r2SCAN+rVV10 predicts that the reaction Zr-O + H2 → Zr-H + H-O of one molecule with one Zr-O bond in vitreous Zr2Al2O7 (at one 2 Å bond picked for a low product, with the attacked Zr bonded to 6 O, and the leaving O to 3 Zr at angles of 103° and 126° to the bond, at the transition state) (remark: a learned potential made the glass; other bonds change too; the attacked bond doesn't fully break) has a partial charge of the attacked zirconium from Bader analysis of 2.59 e, a Bader charge on the leaving O atom of -1.28 e, a Bader charge q of the attacking H from the incoming molecule of -0.46 e and an AIM charge on the hydrogen atom being transferred of 0.42 e.